DFT results

Task: estimate the DFT (r2SCAN) result for Ga2Ni (#225).
Answer: ρ 7.39 g/cm³, atomization energy per atom 3.76 eV/atom and density of states at the Fermi level 0.39 per eV per atom

Task: estimate the DFT (r2SCAN) result for Al2Ga3Sc (#115).
Answer: ρ 4.74 g/cm³, energy above the convex hull of competing phases 111 meV atom⁻¹, atomization energy per atom 3.52 eV/atom and density of states at the Fermi level 0.54 per eV per atom

Task: estimate the DFT (r2SCAN) result for perovskite LaO3Y.
Answer: ρ 6.00 g/cm³, energy above the convex hull of competing phases 16 meV atom⁻¹ and atomization energy per atom 7.08 eV/atom

Task: estimate the DFT (r2SCAN) result for Cu5Nb4O12 (#12).
Answer: ρ 5.17 g/cm³, energy above the convex hull of competing phases 77 meV atom⁻¹ and atomization energy per atom 5.77 eV/atom

Task: estimate the r2SCAN+rVV10 result for Ca3HfP2Se2 (#166).
Answer: ρ 4.68 g/cm³, energy above the convex hull of competing phases 41 meV atom⁻¹, atomization energy per atom 5.09 eV/atom and density of states at the Fermi level 0.03 per eV per atom

Task: estimate the r2SCAN+rVV10 result for CuMg3AlTe5 (P1).
Answer: ρ 4.33 g/cm³, energy above the convex hull of competing phases 25 meV atom⁻¹ and atomization energy per atom 3.34 eV/atom

Q: What does r2SCAN+rVV10 give for Ba2PtSe (P63/mmc)?
A: The ρ is 6.70 g/cm³, the energy above the convex hull of competing phases is 88 meV atom⁻¹ and the atomization energy per atom is 4.84 eV/atom.

Task: estimate the DFT (r2SCAN) result for Fe2GeAs (P21/c).
Answer: ρ 7.80 g/cm³, energy above the convex hull of competing phases 71 meV atom⁻¹, atomization energy per atom 4.04 eV/atom and density of states at the Fermi level 0.38 per eV per atom